Computed values

We ran PBEsol on GeBi₂S₂Te₂ (I4̄m2) (at 2 GPa) and found that its change in cell volume is -3.600 %.